Relaxed structures from a DFT study of a P vacancy near the interface of Al2O3 on In-terminated InP(001)

They can include metastable forms and reference structures, such as a clean host or a free molecule. Learned potentials proposed many of the starting structures, and made any amorphous part.

A periodic cell (Al58H2In56O98P47, charge -3), relaxed in r2SCAN:
261
Lattice="11.8136 0 0 0 11.8136 0 0.3338 0.4991 31.6408" pbc="T T T"
In 6.451 5.731 0.023
In 0.5 0.134 0.112
O 7.91 10.849 0.11
In 8.994 3.08 0.178
In 11.489 6.324 0.184
In 2.767 3.352 0.264
In 6.085 0.042 0.449
In 2.944 9.1 1.027
In 8.939 9.245 0.962
P 4.533 4.776 1.57
P 7.424 1.793 1.706
P 10.286 4.671 1.714
P 1.538 1.747 1.822
P 1.367 7.408 1.838
P 7.311 7.503 1.77
P 10.656 10.797 1.892
P 4.558 10.656 2.049
In 11.83 3.223 3.24
In 5.929 3.298 3.189
In 8.975 0.334 3.251
In 3.061 6.08 3.27
In 8.823 6.103 3.297
In 0.064 9.103 3.346
In 2.978 0.368 3.406
In 5.978 9.002 3.408
P 4.569 1.792 4.745
P 1.554 4.632 4.725
P 10.35 7.591 4.715
P 7.513 10.582 4.7
P 10.367 1.801 4.781
P 7.393 4.649 4.798
P 4.439 7.586 4.809
P 1.571 10.571 4.769
In 6.019 0.244 6.221
In 11.855 0.245 6.215
In 11.86 6.143 6.223
In 8.926 9.091 6.249
In 3.056 3.197 6.273
In 8.939 3.247 6.344
In 5.91 6.101 6.336
In 3.016 9.125 6.298
P 1.572 1.66 7.635
P 7.422 1.736 7.742
P 7.464 7.603 7.716
P 1.492 7.664 7.65
P 4.556 10.573 7.71
P 10.368 10.602 7.699
P 10.53 4.62 7.786
P 4.36 4.737 7.811
In 3.043 0.252 9.168
In 8.945 0.289 9.231
In 5.878 3.217 9.197
In 9.009 6.134 9.182
In 5.953 9.036 9.233
In 11.832 9.084 9.163
In 0.581 3.369 9.363
In 2.472 5.94 9.379
P 4.384 7.502 10.548
P 10.521 1.784 10.569
P 7.454 4.678 10.622
P 1.514 10.578 10.622
P 4.339 1.836 10.706
P 10.54 7.503 10.713
P 7.455 10.562 10.651
In 2.385 3.402 11.899
In 5.956 0.334 12.048
In 0.622 5.948 11.985
In 3.006 9.046 12.024
In 11.821 0.224 12.123
In 9.031 3.236 12.051
In 5.894 6.116 12.085
In 8.944 8.993 12.076
P 4.341 4.569 13.443
P 4.497 10.554 13.436
P 7.487 1.8 13.517
P 10.522 4.715 13.535
P 1.46 1.707 13.626
P 7.467 7.536 13.596
P 10.318 10.523 13.599
P 1.573 7.705 13.675
In 5.89 3.202 14.944
In 5.994 9.143 14.912
In 3.04 12.026 14.878
In 8.89 0.292 15.017
In 3.048 6.108 14.985
In 11.792 3.169 15.113
In 8.977 6.028 15.07
In 11.762 9.033 15.092
P 4.645 1.478 16.41
P 4.624 7.571 16.434
P 1.403 10.732 16.381
P 7.273 10.742 16.446
P 1.569 4.674 16.531
P 10.37 1.636 16.65
P 7.405 4.555 16.576
P 10.473 7.424 16.708
In 2.948 9.083 17.414
In 8.812 9.101 17.514
In 3.03 2.92 17.605
In 6.342 6.413 17.923
In 0.307 0.433 18.148
In 8.793 2.982 18.111
In 6.019 0.347 18.389
In 0.452 6.122 18.353
O 1.49 7.903 18.37
O 7.312 8.078 18.611
O 1.498 2.019 18.778
O 7.738 1.389 19.138
O 4.403 3.287 19.149
H 9.531 4.022 19.291
O 2.652 10.11 19.307
O 8.601 10.223 19.36
O 3.353 5.967 19.667
Al 1.286 8.963 19.733
O 4.298 0.648 19.761
O 5.597 10.197 19.821
O 0.659 4.596 19.89
Al 7.114 9.277 19.901
Al 4.575 4.8 19.97
O 6.053 5.798 19.958
O 11.396 9.336 19.998
O 11.512 11.778 20.099
Al 1.086 2.919 20.214
Al 10.074 10.644 20.307
Al 3.951 10.807 20.302
Al 4.334 2.209 20.718
O 11.692 6.956 20.657
Al 7.918 1.406 20.934
O 11.382 2.461 21.011
O 6.207 2.165 21.125
Al 3.043 6.785 21.13
O 2.228 8.307 21.106
O 2.55 2.917 21.223
O 9.488 0.451 21.331
Al 0.396 5.493 21.372
O 7.125 8.219 21.386
Al 6.158 6.7 21.515
Al 10.93 8.337 21.504
O 4.711 4.008 21.576
O 9.537 9.557 21.622
O 8.486 3.05 21.7
Al 11.341 0.778 21.766
O 3.147 10.634 21.991
Al 10.216 3.245 22.125
Al 6.645 3.667 22.11
O 2.066 5.63 22.13
O 4.496 6.897 22.136
O 7.259 11.946 22.135
O 4.225 1.174 22.343
O 10.875 4.879 22.389
O 1.196 0.889 22.55
Al 3.025 4.058 22.574
O 6.871 5.433 22.551
O 9.814 7.388 22.646
Al 2.121 9.243 22.62
Al 8.424 8.568 22.677
O 0.301 9.056 22.689
Al 5.905 1.068 22.79
Al 8.909 11.511 22.995
Al 2.814 12.124 22.988
O 10.803 11.471 23.215
O 10.923 2.318 23.465
O 6.44 2.674 23.567
Al 10.196 6.007 23.635
O 1.568 3.707 23.763
O 2.841 8.093 23.791
Al 0.973 2.027 23.948
O 4.099 4.731 23.867
O 8.49 9.982 23.862
Al 3.771 6.549 23.956
O 7.56 7.702 24.029
Al 11.729 10.225 23.982
O 8.763 1.107 24.149
Al 7.171 6.012 24.242
O 1.743 10.326 24.248
O 8.877 5.189 24.447
O 2.74 1.211 24.543
O 6.086 0.427 24.575
O 11.663 6.344 24.596
Al 7.261 1.733 24.787
Al 1.129 5.085 24.862
O 5.259 6.837 24.858
Al 10.227 1.635 25.096
Al 2.353 8.963 25.254
Al 8.125 8.954 25.289
O 12.015 1.409 25.412
Al 4.981 4.543 25.384
O 6.722 4.761 25.419
O 2.56 5.94 25.383
O 10.948 9.56 25.413
O 6.31 9.564 25.578
O 9.399 7.589 25.766
Al 8.452 4.127 25.904
Al 11.314 7.754 25.875
O 10.148 3.315 25.989
Al 5.362 8.16 26.049
Al 6.035 11.242 26.048
Al 3.647 1.381 26.058
O 4.567 2.95 26.124
O 7.76 2.494 26.235
O 0.993 4.265 26.447
O 1.196 8.305 26.385
O 3.684 8.739 26.37
O 9.682 0.46 26.485
O 4.522 11.798 26.736
O 8.541 9.727 26.891
Al 10.224 10.517 26.885
Al 0.717 0.963 26.996
O 4.459 5.315 27.005
Al 2.576 5.076 27.14
Al 11.369 3.579 27.248
O 11.057 6.524 27.204
Al 9.291 6.642 27.247
O 6.521 7.45 27.239
O 12.032 11.161 27.241
O 2.355 1.429 27.308
O 8.602 5.049 27.443
O 6.896 12.08 27.399
Al 8.382 1.287 27.59
Al 2.557 8.074 27.756
Al 4.778 3.629 27.89
O 11.499 1.979 28.039
O 1.885 6.412 28.109
Al 7.615 8.867 28.25
Al 5.521 6.32 28.269
O 3.038 3.781 28.357
O 10.774 9.425 28.414
O 4.115 7.529 28.546
Al 5.359 12.141 28.54
O 4.857 2.054 28.614
O 6.121 4.619 28.64
Al 12.046 6.124 28.575
O 6.032 9.682 28.602
O 8.507 2.677 28.745
O 8.804 7.481 28.66
O 11.644 4.417 28.823
Al 0.378 10.358 28.78
Al 3.036 1.911 28.947
Al 7.85 4.258 28.921
O 1.969 9.512 28.86
O 9.201 12.134 29.035
O 3.66 11.929 29.334
Al 10.658 1.215 29.434
Al 5.139 8.549 29.57
Al 9.972 8.412 29.683
O 8.433 9.555 29.742
O 11.425 7.108 29.813
O 6.101 7.093 29.92
O 11.78 11.698 29.907
Al 2.994 10.494 29.985
Al 8.039 11.222 30.007
O 6.433 12.02 30.019
O 1.704 2.138 30.128
Al 0.557 3.493 30.191
O 8.112 4.846 30.611
O 10.893 2.49 30.723
O 4.146 9.364 30.717
H 4.227 3.044 30.833
O 1.278 4.758 31.176
O 10.366 8.494 31.421
O 2.098 10.836 31.443

A periodic cell (Al58H2In56O98P47, charge -2, net moment 1 μB), relaxed in r2SCAN:
261
Lattice="11.8136 0 0 0 11.8136 0 0.3338 0.4991 31.6408" pbc="T T T"
In 6.453 5.724 0.022
In 0.506 0.133 0.103
O 7.905 10.846 0.115
In 8.993 3.071 0.174
In 11.491 6.311 0.183
In 2.769 3.333 0.263
In 6.08 0.04 0.448
In 2.943 9.096 1.024
In 8.936 9.237 0.954
P 4.542 4.758 1.582
P 7.424 1.786 1.716
P 10.282 4.664 1.722
P 1.542 1.732 1.833
P 1.369 7.401 1.843
P 7.318 7.491 1.785
P 10.659 10.782 1.896
P 4.557 10.65 2.057
In 8.977 0.323 3.243
In 11.831 3.217 3.23
In 5.938 3.29 3.206
In 3.064 6.07 3.261
In 8.825 6.092 3.313
In 0.062 9.089 3.349
In 2.98 0.355 3.418
In 5.977 8.992 3.405
P 1.553 4.625 4.727
P 10.369 7.565 4.744
P 7.513 10.574 4.7
P 4.554 1.801 4.768
P 10.371 1.797 4.778
P 7.401 4.641 4.839
P 4.438 7.57 4.811
P 1.571 10.553 4.789
In 6.02 0.245 6.202
In 11.85 0.242 6.202
In 0.071 6.115 6.25
In 8.926 9.076 6.234
In 3.034 3.209 6.292
In 3.018 9.097 6.302
In 8.973 3.237 6.362
In 5.889 6.094 6.351
P 1.565 1.648 7.652
P 7.421 1.738 7.733
P 1.5 7.643 7.701
P 7.468 7.588 7.711
P 4.563 10.562 7.69
P 10.361 10.6 7.683
P 10.575 4.599 7.851
P 4.325 4.743 7.861
In 3.052 0.217 9.151
In 8.913 0.26 9.2
In 5.893 3.22 9.189
In 9.002 6.128 9.184
In 5.984 9.059 9.203
In 11.825 9.112 9.156
In 0.462 3.174 9.443
In 2.599 6.086 9.489
P 10.437 1.709 10.625
P 7.447 4.683 10.625
P 4.454 7.587 10.605
P 1.508 10.586 10.627
P 4.387 1.782 10.665
P 10.487 7.563 10.686
P 7.449 10.565 10.656
In 2.452 3.286 11.746
In 0.537 6.074 11.895
In 5.972 0.323 12.069
In 9.007 3.252 12.072
In 5.905 6.114 12.108
In 8.92 9.018 12.099
In 3.005 9.088 12.056
In 11.812 0.197 12.159
P 4.281 4.571 13.38
P 7.473 1.815 13.529
P 10.547 4.739 13.492
P 4.494 10.578 13.462
P 1.456 1.751 13.583
P 7.462 7.545 13.609
P 10.302 10.524 13.626
P 1.555 7.708 13.652
In 3.028 0.258 14.874
In 5.843 3.216 14.923
In 5.983 9.149 14.932
In 8.881 0.314 15.037
In 3.018 6.103 14.969
In 11.801 3.206 15.102
In 8.995 6.041 15.063
In 11.757 9.031 15.107
P 4.634 1.5 16.41
P 4.605 7.563 16.418
P 1.402 10.751 16.363
P 7.389 4.567 16.534
P 1.558 4.695 16.542
P 7.266 10.755 16.45
P 10.376 1.668 16.634
P 10.472 7.427 16.715
In 2.949 9.099 17.405
In 8.806 9.106 17.512
In 3.023 2.939 17.615
In 6.334 6.416 17.916
In 0.3 0.445 18.143
In 8.773 2.995 18.099
In 6.017 0.352 18.401
In 0.453 6.141 18.391
O 1.483 7.925 18.354
O 7.295 8.089 18.595
O 1.495 2.025 18.773
O 7.742 1.396 19.129
O 4.405 3.294 19.145
H 9.496 4.065 19.26
O 2.659 10.121 19.294
O 8.601 10.224 19.351
O 3.345 5.969 19.661
Al 1.292 8.98 19.727
O 4.297 0.656 19.751
O 5.601 10.211 19.813
O 0.659 4.592 19.892
O 6.048 5.805 19.947
Al 7.113 9.28 19.9
Al 4.57 4.806 19.972
O 11.4 9.337 19.991
O 11.51 11.782 20.086
Al 1.085 2.916 20.219
Al 10.074 10.645 20.305
Al 3.952 10.816 20.301
O 11.689 6.946 20.634
Al 4.337 2.213 20.72
Al 7.92 1.409 20.933
O 11.377 2.461 21.006
O 6.208 2.166 21.119
Al 3.042 6.787 21.129
O 2.228 8.31 21.095
O 2.553 2.917 21.22
O 9.489 0.448 21.325
Al 0.395 5.49 21.375
O 7.125 8.22 21.378
Al 6.159 6.701 21.512
Al 10.932 8.334 21.495
O 4.711 4.009 21.573
O 9.537 9.55 21.61
O 8.488 3.05 21.694
Al 11.341 0.779 21.766
O 3.145 10.633 21.981
Al 10.216 3.245 22.127
Al 6.648 3.667 22.11
O 2.063 5.631 22.126
O 4.497 6.894 22.129
O 7.261 11.947 22.13
O 4.228 1.168 22.337
O 10.875 4.879 22.39
O 1.198 0.891 22.544
O 6.872 5.433 22.546
Al 3.023 4.059 22.575
O 9.819 7.384 22.636
Al 2.122 9.241 22.615
Al 8.428 8.565 22.672
O 0.303 9.05 22.681
Al 5.906 1.065 22.791
Al 8.91 11.512 22.994
Al 2.814 12.121 22.986
O 10.805 11.466 23.205
O 10.925 2.312 23.461
O 6.442 2.672 23.564
Al 10.194 6.009 23.638
O 1.569 3.707 23.761
O 2.844 8.091 23.784
Al 0.976 2.026 23.948
O 4.102 4.73 23.867
O 8.496 9.981 23.856
Al 3.776 6.548 23.96
O 7.566 7.702 24.023
Al 11.729 10.22 23.975
O 8.766 1.107 24.149
Al 7.164 6.014 24.242
O 1.745 10.324 24.238
O 8.874 5.188 24.445
O 2.742 1.208 24.541
O 6.088 0.427 24.575
O 11.664 6.344 24.595
Al 7.263 1.733 24.788
Al 1.13 5.086 24.863
O 5.269 6.841 24.851
Al 10.229 1.636 25.097
Al 2.357 8.962 25.249
Al 8.131 8.954 25.286
O 12.016 1.41 25.412
Al 4.983 4.531 25.383
O 6.721 4.757 25.416
O 2.563 5.94 25.381
O 10.952 9.561 25.41
O 6.317 9.564 25.58
O 9.402 7.588 25.762
Al 8.453 4.128 25.901
Al 11.318 7.755 25.873
O 10.151 3.316 25.988
Al 5.368 8.16 26.047
Al 6.039 11.241 26.049
Al 3.647 1.376 26.057
O 4.566 2.944 26.127
O 7.763 2.493 26.237
O 0.997 4.266 26.448
O 1.2 8.306 26.382
O 3.689 8.737 26.365
O 9.685 0.462 26.487
O 4.525 11.796 26.739
O 8.547 9.725 26.892
Al 10.228 10.517 26.884
Al 0.717 0.963 26.996
O 4.462 5.311 27.003
Al 2.58 5.075 27.14
Al 11.372 3.581 27.248
O 11.059 6.525 27.204
Al 9.294 6.642 27.244
O 6.524 7.45 27.241
O 12.032 11.162 27.243
O 2.356 1.426 27.309
O 8.603 5.049 27.442
O 6.898 12.079 27.403
Al 8.384 1.286 27.591
Al 2.562 8.074 27.752
Al 4.781 3.628 27.892
O 11.504 1.981 28.043
O 1.89 6.413 28.108
Al 5.523 6.318 28.266
Al 7.622 8.866 28.251
O 3.04 3.78 28.363
O 10.779 9.422 28.418
O 4.12 7.53 28.545
Al 5.361 12.142 28.54
O 4.859 2.054 28.619
O 6.124 4.618 28.642
Al 12.051 6.126 28.571
O 6.043 9.681 28.611
O 8.519 2.677 28.749
O 8.809 7.479 28.661
O 11.65 4.419 28.826
Al 0.381 10.357 28.78
Al 3.039 1.908 28.945
Al 7.854 4.257 28.919
O 1.973 9.511 28.859
O 9.199 12.131 29.039
O 3.662 11.929 29.337
Al 10.655 1.217 29.432
Al 5.144 8.546 29.572
Al 9.978 8.407 29.684
O 11.434 7.105 29.816
O 8.441 9.55 29.751
O 6.1 7.088 29.927
O 11.781 11.7 29.908
Al 2.998 10.491 29.983
Al 8.038 11.218 30.008
O 6.433 12.021 30.024
O 1.714 2.14 30.139
Al 0.56 3.492 30.191
O 8.113 4.84 30.615
O 10.897 2.487 30.728
O 4.149 9.362 30.72
H 4.246 3.029 30.85
O 1.277 4.748 31.194
O 10.364 8.476 31.428
O 2.1 10.832 31.443

A periodic cell (Al58H2In56O98P47, charge -2, net moment 1 μB), relaxed in r2SCAN:
261
Lattice="11.8136 0 0 0 11.8136 0 0.3338 0.4991 31.6408" pbc="T T T"
In 6.452 5.725 0.021
In 0.51 0.126 0.102
O 7.903 10.839 0.118
In 8.987 3.063 0.17
In 11.488 6.325 0.188
In 2.765 3.303 0.264
In 6.075 0.034 0.447
In 2.938 9.079 1.018
In 8.934 9.234 0.96
P 4.511 4.767 1.556
P 7.413 1.781 1.714
P 10.301 4.648 1.705
P 7.321 7.484 1.792
P 1.552 1.696 1.853
P 1.348 7.419 1.866
P 10.657 10.784 1.892
P 4.551 10.633 2.051
In 8.974 0.319 3.243
In 11.834 3.198 3.227
In 5.879 3.277 3.168
In 3.046 6.064 3.257
In 8.865 6.088 3.291
In 5.968 8.987 3.406
In 0.061 9.131 3.382
In 2.965 0.291 3.45
P 1.543 4.617 4.728
P 7.381 4.633 4.738
P 10.383 7.578 4.747
P 7.506 10.57 4.697
P 4.527 1.774 4.762
P 10.386 1.771 4.781
P 4.402 7.584 4.805
P 1.56 10.536 4.902
In 5.985 0.213 6.2
In 5.948 6.127 6.244
In 8.941 9.095 6.232
In 0.067 0.308 6.313
In 2.991 3.163 6.289
In 8.884 3.202 6.258
In 0.082 6.125 6.258
In 2.975 8.999 6.415
P 7.465 1.655 7.701
P 4.517 4.63 7.69
P 10.352 4.688 7.687
P 7.401 7.662 7.677
P 10.428 10.539 7.711
P 4.476 10.604 7.713
P 1.448 1.85 7.83
P 1.589 7.413 7.89
In 8.899 6.191 9.142
In 8.959 0.21 9.2
In 2.973 0.297 9.175
In 5.979 3.147 9.157
In 11.878 9.018 9.196
In 5.929 9.11 9.201
In 0.103 3.587 9.479
In 3.011 5.716 9.494
P 10.404 1.746 10.612
P 7.436 4.686 10.622
P 4.487 7.567 10.622
P 1.504 10.579 10.63
P 4.423 1.794 10.657
P 10.427 7.537 10.682
P 7.441 10.564 10.655
In 2.939 3.708 11.759
In 11.923 5.676 11.871
In 2.929 8.995 12.044
In 5.93 0.277 12.074
In 11.878 0.304 12.118
In 8.904 3.182 12.086
In 6.01 6.19 12.147
In 8.954 9.07 12.103
P 1.571 1.975 13.391
P 4.415 10.537 13.435
P 1.421 7.486 13.473
P 7.424 1.742 13.561
P 10.329 4.624 13.646
P 4.511 4.693 13.582
P 10.383 10.579 13.585
P 7.514 7.627 13.658
In 2.99 0.345 14.763
In 5.96 9.2 14.934
In 8.923 0.293 15.032
In 5.926 3.178 15.049
In 2.984 6.154 14.978
In 11.795 8.977 15.009
In 11.845 3.18 15.084
In 8.934 6.075 15.17
P 1.399 10.776 16.268
P 4.602 1.462 16.41
P 4.578 7.617 16.418
P 1.564 4.697 16.541
P 7.28 10.77 16.452
P 10.407 1.656 16.628
P 7.396 4.575 16.649
P 10.501 7.458 16.716
In 2.938 9.174 17.389
In 8.812 9.113 17.514
In 3.027 2.938 17.616
In 6.279 6.447 17.932
In 0.322 0.423 18.13
In 8.833 2.99 18.132
O 1.496 7.956 18.337
In 6.025 0.354 18.402
In 0.483 6.156 18.39
O 7.291 8.098 18.59
O 1.498 2.017 18.77
O 7.753 1.4 19.131
O 4.407 3.3 19.144
H 9.601 4.012 19.303
O 2.632 10.165 19.287
O 8.596 10.229 19.354
O 3.337 5.972 19.661
Al 1.293 8.992 19.722
O 4.306 0.665 19.753
O 5.59 10.21 19.808
O 0.666 4.592 19.887
Al 7.107 9.285 19.898
Al 4.566 4.81 19.976
O 6.034 5.821 19.957
O 11.398 9.338 19.985
O 11.511 11.783 20.076
Al 1.088 2.914 20.213
Al 10.074 10.648 20.301
Al 3.946 10.828 20.298
O 11.707 6.951 20.629
Al 4.341 2.22 20.72
Al 7.925 1.412 20.933
O 11.384 2.46 21.008
O 6.213 2.17 21.119
Al 3.041 6.794 21.13
O 2.241 8.325 21.084
O 2.554 2.92 21.218
O 9.494 0.449 21.323
Al 0.399 5.489 21.37
O 7.124 8.227 21.377
Al 6.156 6.708 21.52
Al 10.936 8.335 21.489
O 4.712 4.01 21.574
O 9.541 9.552 21.608
O 8.492 3.052 21.697
Al 11.346 0.777 21.76
O 3.148 10.64 21.98
Al 10.221 3.246 22.126
Al 6.652 3.669 22.111
O 2.065 5.635 22.126
O 4.494 6.897 22.133
O 7.265 11.949 22.128
O 4.231 1.175 22.337
O 10.878 4.882 22.384
O 1.2 0.892 22.543
O 6.872 5.435 22.546
Al 3.023 4.06 22.575
O 9.823 7.384 22.629
Al 2.126 9.246 22.613
Al 8.432 8.567 22.668
O 0.307 9.052 22.674
Al 5.91 1.067 22.791
Al 8.915 11.513 22.992
Al 2.818 12.128 22.985
O 10.81 11.466 23.202
O 10.927 2.317 23.465
O 6.446 2.673 23.565
Al 10.196 6.009 23.634
O 1.569 3.708 23.76
O 2.843 8.091 23.781
Al 0.974 2.027 23.947
O 4.102 4.73 23.867
O 8.499 9.981 23.854
Al 3.775 6.548 23.961
O 7.57 7.701 24.019
Al 11.731 10.219 23.972
O 8.77 1.105 24.149
Al 7.166 6.015 24.243
O 1.745 10.322 24.237
O 8.877 5.189 24.444
O 2.743 1.208 24.541
O 6.091 0.426 24.573
O 11.664 6.343 24.595
Al 7.266 1.732 24.788
O 5.271 6.843 24.848
Al 1.132 5.086 24.863
Al 10.23 1.637 25.099
Al 2.356 8.961 25.247
Al 8.133 8.954 25.283
O 12.018 1.409 25.412
Al 4.985 4.526 25.381
O 6.723 4.757 25.416
O 2.563 5.942 25.381
O 10.953 9.559 25.407
O 6.319 9.563 25.576
O 9.404 7.586 25.762
Al 8.455 4.128 25.901
Al 11.318 7.753 25.873
O 10.153 3.316 25.991
Al 5.369 8.16 26.046
Al 6.041 11.24 26.046
Al 3.649 1.372 26.058
O 4.57 2.94 26.126
O 7.766 2.493 26.236
O 1 4.264 26.449
O 1.201 8.303 26.381
O 3.689 8.736 26.362
O 9.686 0.461 26.488
O 4.526 11.792 26.736
O 8.548 9.725 26.889
Al 10.229 10.515 26.881
Al 0.719 0.961 26.996
O 4.463 5.306 27
Al 2.582 5.072 27.141
O 11.06 6.523 27.205
Al 9.295 6.64 27.244
O 6.526 7.449 27.238
O 12.033 11.159 27.24
O 2.359 1.423 27.31
Al 11.375 3.58 27.25
O 8.603 5.048 27.442
O 6.9 12.077 27.401
Al 8.384 1.286 27.593
Al 2.563 8.071 27.749
Al 4.783 3.623 27.891
O 11.507 1.979 28.044
O 1.891 6.41 28.108
Al 7.621 8.865 28.247
Al 5.524 6.315 28.262
O 3.043 3.776 28.365
O 10.779 9.42 28.416
O 4.122 7.525 28.54
Al 5.363 12.134 28.538
O 4.861 2.048 28.616
O 6.123 4.616 28.641
Al 12.053 6.125 28.573
O 6.039 9.681 28.605
O 8.809 7.478 28.659
O 8.513 2.676 28.75
O 11.652 4.418 28.828
Al 0.383 10.353 28.776
Al 3.042 1.902 28.947
Al 7.852 4.256 28.918
O 1.974 9.507 28.856
O 9.2 12.131 29.041
O 3.664 11.923 29.336
Al 10.659 1.21 29.432
Al 5.144 8.543 29.567
Al 9.975 8.407 29.682
O 8.439 9.55 29.746
O 11.44 7.109 29.818
O 6.104 7.088 29.922
O 11.783 11.693 29.907
Al 2.999 10.485 29.981
Al 8.04 11.217 30.011
O 6.433 12.015 30.023
O 1.714 2.131 30.139
Al 0.56 3.485 30.192
O 8.11 4.84 30.615
O 10.896 2.48 30.727
O 4.149 9.354 30.716
H 4.251 2.976 30.874
O 1.286 4.728 31.2
O 10.353 8.47 31.427
O 2.099 10.821 31.439
